First-principles data

Task: estimate the r2SCAN+rVV10 result for RbRhNpSe3 in P21/m, #11.
Answer: Rh 4d PDOS at E_F (states/eV/Rh atom) 0.60, Np 6d PDOS at E_F (states/eV/Np atom) 0.096, Np 5f PDOS at E_F (states/eV/Np atom) 0.64 and Se 4p PDOS at E_F (states/eV/Se atom) 0.18

Task: estimate the DFT-r2SCAN result for Ta5Nb4Sn2 in P-1, #2.
Answer: Ta 5d PDOS at E_F (states/eV/Ta atom) 0.74, Nb 4d PDOS at E_F (states/eV/Nb atom) 0.87, Sn 5s PDOS at E_F (states/eV/Sn atom) 0.064 and Sn 5p PDOS at E_F (states/eV/Sn atom) 0.23

Q: What does DFT-r2SCAN give for CuGa8 in I4/mmm, #139?
A: The Cu 3d PDOS at E_F (states/eV/Cu atom) is 0.083, the Ga 4s PDOS at E_F (states/eV/Ga atom) is 0.11 and the Ga 4p PDOS at E_F (states/eV/Ga atom) is 0.20.

Task: estimate the DFT-r2SCAN result for SrYS2 in P4/mmm, #123.
Answer: Sr 4d PDOS at E_F (states/eV/Sr atom) 0.24, Y 4d PDOS at E_F (states/eV/Y atom) 0.76 and S 3p PDOS at E_F (states/eV/S atom) 0.050

Q: What does DFT-r2SCAN give for Sc5Rh2 in C2/c, #15?
A: The Sc 3d PDOS at E_F (states/eV/Sc atom) is 1.08 and the Rh 4d PDOS at E_F (states/eV/Rh atom) is 0.18.

Task: estimate the DFT-r2SCAN result for Ag3GeF6 in Pnnm.
Answer: Ag 4d PDOS at E_F (states/eV/Ag atom) 0.063, Ge 4s PDOS at E_F (states/eV/Ge atom) 0.010, Ge 4p PDOS at E_F (states/eV/Ge atom) 0.011 and F 2p PDOS at E_F (states/eV/F atom) 0.049

Task: estimate the DFT-r2SCAN result for Y8As4P3S in R-3m.
Answer: Y 4d PDOS at E_F (states/eV/Y atom) 0.22, As 4s PDOS at E_F (states/eV/As atom) 0.001, As 4p PDOS at E_F (states/eV/As atom) 0.051, P 3p PDOS at E_F (states/eV/P atom) 0.047 and S 3p PDOS at E_F (states/eV/S atom) 0.028

Task: estimate the DFT-r2SCAN result for Hf3NbC4 in R-3m, #166.
Answer: Hf 5d PDOS at E_F (states/eV/Hf atom) 0.15, Nb 4d PDOS at E_F (states/eV/Nb atom) 0.67 and C 2p PDOS at E_F (states/eV/C atom) 0.16

Task: estimate the DFT-r2SCAN result for NpOs2Si2 in I4/mmm, #139.
Answer: Np 6d PDOS at E_F (states/eV/Np atom) 0.32, Np 5f PDOS at E_F (states/eV/Np atom) 0.49, Os 5d PDOS at E_F (states/eV/Os atom) 0.52 and Si 3p PDOS at E_F (states/eV/Si atom) 0.13

Task: estimate the DFT-r2SCAN result for Ca7Pd4Sn13 in P4/m, #83.
Answer: Ca 3d PDOS at E_F (states/eV/Ca atom) 0.31, Pd 4d PDOS at E_F (states/eV/Pd atom) 0.20, Sn 5s PDOS at E_F (states/eV/Sn atom) 0.051 and Sn 5p PDOS at E_F (states/eV/Sn atom) 0.40

Q: What does DFT-r2SCAN give for Mg3Ir2In in Cmmm, #65?
A: The Ir 5d PDOS at E_F (states/eV/Ir atom) is 0.37, the In 5s PDOS at E_F (states/eV/In atom) is 0.053 and the In 5p PDOS at E_F (states/eV/In atom) is 0.41.

Q: What does r2SCAN+U give for Rb3Mn4F12 in Im-3m, #229?
A: The Mn 3d PDOS at E_F (states/eV/Mn atom) is 0.45 and the F 2p PDOS at E_F (states/eV/F atom) is 0.092.

Q: What does DFT-r2SCAN give for Y2HfZrP4 in P2/m, #10?
A: The Y 4d PDOS at E_F (states/eV/Y atom) is 0.36, the Hf 5d PDOS at E_F (states/eV/Hf atom) is 0.68, the Zr 4d PDOS at E_F (states/eV/Zr atom) is 0.93 and the P 3p PDOS at E_F (states/eV/P atom) is 0.12.

Q: What does r2SCAN+rVV10 give for Y8GaGe3Te4 in R-3m, #166?
A: The Te 5p PDOS at E_F (states/eV/Te atom) is 0.082.

Q: What does DFT-r2SCAN give for Ir3Ga5 in P-4n2, #118?
A: The Ir 5d PDOS at E_F (states/eV/Ir atom) is 0.12, the Ga 4s PDOS at E_F (states/eV/Ga atom) is 0.007 and the Ga 4p PDOS at E_F (states/eV/Ga atom) is 0.026.

Task: estimate the DFT-r2SCAN result for Ba6NiAgAu2 in R3, #146.
Answer: Ba 5d PDOS at E_F (states/eV/Ba atom) 0.67, Ni 3d PDOS at E_F (states/eV/Ni atom) 0.14, Ag 4d PDOS at E_F (states/eV/Ag atom) 0.016 and Au 5d PDOS at E_F (states/eV/Au atom) 0.022

Task: estimate the DFT-r2SCAN result for Mg5Rh4Pd in P4/mmm, #123.
Answer: Rh 4d PDOS at E_F (states/eV/Rh atom) 0.56 and Pd 4d PDOS at E_F (states/eV/Pd atom) 0.13

Q: What does DFT-r2SCAN give for NiCu9Au2 in P-1, #2?
A: The Ni 3d PDOS at E_F (states/eV/Ni atom) is 0.64, the Cu 3d PDOS at E_F (states/eV/Cu atom) is 0.089 and the Au 5d PDOS at E_F (states/eV/Au atom) is 0.070.

Q: What does DFT-r2SCAN give for Sr2Pd4SnAs3 in P-4m2, #115?
A: The Sr 4d PDOS at E_F (states/eV/Sr atom) is 0.40, the Pd 4d PDOS at E_F (states/eV/Pd atom) is 0.43, the Sn 5s PDOS at E_F (states/eV/Sn atom) is 0.14, the Sn 5p PDOS at E_F (states/eV/Sn atom) is 0.45, the As 4s PDOS at E_F (states/eV/As atom) is 0.063 and the As 4p PDOS at E_F (states/eV/As atom) is 0.65.

Q: What does DFT-r2SCAN give for WMoCr2 in Fm-3m?
A: The W 5d PDOS at E_F (states/eV/W atom) is 0.24, the Mo 4d PDOS at E_F (states/eV/Mo atom) is 0.31 and the Cr 3d PDOS at E_F (states/eV/Cr atom) is 0.57.

Q: What does DFT-r2SCAN give for WPt12Ga3 in P4/mmm, #123?
A: The W 5d PDOS at E_F (states/eV/W atom) is 1.12, the Pt 5d PDOS at E_F (states/eV/Pt atom) is 0.53, the Ga 4s PDOS at E_F (states/eV/Ga atom) is 0.021 and the Ga 4p PDOS at E_F (states/eV/Ga atom) is 0.069.

Q: What does DFT-r2SCAN give for LaCo5P3 in Cmcm, #63?
A: The La 5d PDOS at E_F (states/eV/La atom) is 0.29, the La 4f PDOS at E_F (states/eV/La atom) is 0.060, the Co 3d PDOS at E_F (states/eV/Co atom) is 0.56 and the P 3p PDOS at E_F (states/eV/P atom) is 0.17.

Q: What does DFT-r2SCAN give for MnRh3Zn2 in Cmmm, #65?
A: The Mn 3d PDOS at E_F (states/eV/Mn atom) is 0.44, the Rh 4d PDOS at E_F (states/eV/Rh atom) is 0.66 and the Zn 3d PDOS at E_F (states/eV/Zn atom) is 0.019.

Q: What does DFT-r2SCAN give for K2BaYF8 in I-4m2, #119?
A: The Ba 5d PDOS at E_F (states/eV/Ba atom) is 0.022, the Y 4d PDOS at E_F (states/eV/Y atom) is 0.003 and the F 2p PDOS at E_F (states/eV/F atom) is 0.98.

Task: estimate the DFT-r2SCAN result for Yb2Cr2C3 in C2/m, #12.
Answer: Yb 5d PDOS at E_F (states/eV/Yb atom) 0.24, Yb 4f PDOS at E_F (states/eV/Yb atom) 0.55, Cr 3d PDOS at E_F (states/eV/Cr atom) 0.82 and C 2p PDOS at E_F (states/eV/C atom) 0.080

Task: estimate the DFT-r2SCAN result for Rh4PdPt2 in R-3m, #166.
Answer: Rh 4d PDOS at E_F (states/eV/Rh atom) 1.59, Pd 4d PDOS at E_F (states/eV/Pd atom) 1.01 and Pt 5d PDOS at E_F (states/eV/Pt atom) 1.21

Q: What does DFT-r2SCAN give for YCoGa in C2/m, #12?
A: The Y 4d PDOS at E_F (states/eV/Y atom) is 0.57, the Co 3d PDOS at E_F (states/eV/Co atom) is 0.67, the Ga 4s PDOS at E_F (states/eV/Ga atom) is 0.015 and the Ga 4p PDOS at E_F (states/eV/Ga atom) is 0.37.

Task: estimate the DFT-r2SCAN result for CaRuPdSi2 in I-4m2, #119.
Answer: Ca 3d PDOS at E_F (states/eV/Ca atom) 0.24, Ru 4d PDOS at E_F (states/eV/Ru atom) 0.48, Pd 4d PDOS at E_F (states/eV/Pd atom) 0.11 and Si 3p PDOS at E_F (states/eV/Si atom) 0.21

Q: What does DFT-r2SCAN give for MnAu in P4/mmm, #123?
A: The Mn 3d PDOS at E_F (states/eV/Mn atom) is 0.27 and the Au 5d PDOS at E_F (states/eV/Au atom) is 0.059.

Q: What does DFT-r2SCAN give for Sr4Ta3O10 in I4/mmm?
A: The Sr 4d PDOS at E_F (states/eV/Sr atom) is 0.10, the Ta 5d PDOS at E_F (states/eV/Ta atom) is 0.96 and the O 2p PDOS at E_F (states/eV/O atom) is 0.050.

Task: estimate the DFT-r2SCAN result for PtIn3Ga3Ge2 in P-62m, #189.
Answer: Ge 4p PDOS at E_F (states/eV/Ge atom) 0.35

Task: estimate the DFT-r2SCAN result for YMg3Rh4 in P4/mmm, #123.
Answer: Y 4d PDOS at E_F (states/eV/Y atom) 0.37 and Rh 4d PDOS at E_F (states/eV/Rh atom) 0.54